At the LAK on r²SCAN geometries level, a Ga atom (bonded to 4 O; 2.96 Å from the defect) at an O vacancy holding one H (charge +1; as H on metal; the missing O was bonded to 2 In and 1 Ga; nearest metals In at 2.0 Å, Ga at 2.0 Å, In at 2.1 Å, Ga at 3.0 Å and In at 3.5 Å) in low-density a-InGaZnO₄ model with ρ = 5.24 g·cm⁻³ (remark: such values missed their lab check; a learned potential made the glass) shows a ⁷¹Ga quadrupole coupling constant (C_Q) of 15.7 MHz. According to r²SCAN with semicore states, a Ga atom (bonded to 4 O at 1.80 to 1.93 Å) in amorphous Ga₂O₃ (non-defective cell, melt-quench realization 2) (remark: such values missed their lab check; a learned potential made the glass) has a ⁷¹Ga quadrupole coupling constant (C_Q) of 21.3 MHz.